CaMgAg₂ (P4/mmm) by DFT-r2SCAN -> Re ε_r at 633 nm wavelength -18, Im(ε) at 633 nm 13
FeGeF₆ (P1̄) by DFT-HSE06 -> largest absolute integrated magnetization in any Fe atomic sphere 3.50 μ_B